Calculated properties

* hexagonal La2O3 in P-3m1, Fe on La's site, charge +1, spin 3, about Cs symmetry, nucleus: O with 1 Fe at 1.90 Å and 3 La at 2.49 to 2.67 Å, 1.9 Å from the atom with the most spin, mean of 2 alike: HSE isotropic part of the ¹⁷O hyperfine tensor -8.95 MHz, electron–nuclear dipolar coupling constant T for ¹⁷O (A∥ = A_iso + 2T) 1.09 MHz, net spin within the atom's Voronoi cell 0.228 electrons, PAW-sphere s spin population of the atom 0.007 electrons, p-orbital spin population in the atom's PAW sphere 0.185 electrons
* amorphous InGaZnO_x (In/Ga/Zn molar ratio 1/4/1), O atom (bonded to 3 Ga and 1 Zn; to 2 Ga and 1 Zn without the defect; 3.65 Å from the defect) at an O vacancy holding two H (charge +2; as one H on metal and a hydroxyl; the missing O was bonded to 3 Ga; nearest metals Ga at 1.5 Å, Zn at 2.9 Å, Ga at 3.0 Å, Ga at 3.0 Å and Ga at 3.0 Å): r²SCAN (remark: such values missed their lab check; a learned potential made the glass; includes a lasting rearrangement of the glass) ¹⁷O quadrupolar coupling constant C_Q 3.95 MHz, asymmetry parameter of the nuclear quadrupole interaction 0.38
* sinoite (disilicon dinitride oxide), V_N-mediated C_N diffusion, path: the lowest for long-range travel along one line, charge 0: r²SCAN (remark: a rival form or path lies close; not checked against measurements) migration energy Em at ΔV/V0 = -1.5% (hydrostatic) 5.332 eV, migration energy Em at ΔV/V0 = +1.5% (hydrostatic) 5.173 eV, hopping barrier for (001) biaxial strain of -2% 5.446 eV, diffusion barrier under uniaxial [100] loading, strain -1% 5.323 eV, diffusion barrier under uniaxial [100] loading, strain +1% 5.180 eV
* *Al(C₂H₅)Cl₂ → *AlCl₂ + *C₂H₅ on the Al-terminated (100) facet of NiAl: r2SCAN+rVV10//rev-vdW-DF2 (remark: this method puts whole depositions too far uphill) reaction energy E_rxn, non-interacting separate adsorbates 0.11 eV
* interstitial N in a TiN(001)/a-Ta₂O₅/TiN(001) stack with an excess of 5.2 O per nm², 0.8 Å from the outermost atomic plane of the electrode at interface 1, 8.6×10¹³ cm⁻²: r²SCAN (remark: one site in one model; another form of the defect shifts it differently; only its sign was checked against measurements) electron Schottky barrier shift (positive if the effective work function rises) 0.01 eV
* carbon interstitial (C_i) in the vicinity of the SiO₂–4H-SiC(11̄00) interface, a-SiO₂, 1.1 Å from interface 1, bonding 1 C + 1 O (charge +2) / 1 O (charge -2): HSE (remark: one site in one model; shallow levels aren't counted; includes a wider rearrangement of the stack; its rebonding leaves an atom further out short of a bond) most stable defect charge state at the valence-band edge of 4H-SiC 1 e, thermodynamically stable charge state with the Fermi level at the 4H-SiC CBM -1 e
* As-vacancy defect near the interface between HfO₂ and GaAs(110), depth 7.1 Å into GaAs from interface 1 (top GaAs(110)/HfO₂ interface), bonded to 4 Ga: HISS (remark: one site in one model; one charge is only metastable; the same calculation in HSE06 missed its lab check) trap energy ET − EV for the +2/+1 transition, with respect to the GaAs valence band -0.05 eV
* added Co atom in a-GeSe, in charge state +2, EF = (E_VBM + E_CBM)/2, averaged over the most favourable site per cell: HSE06 on r2SCAN geometries (remark: not checked against measurements; a learned potential made the glass) solution energy (atomic Co reference) -3.14 eV